Calculated properties

Within SevenNet-0 (machine-learned potential), monoclinic Nb<sub>2</sub>InO<sub>6</sub> (space group No. 12) is found to have a frequency of the lowest Γ-point optical mode (negative values denote imaginary frequencies) of 27.42 cm-1.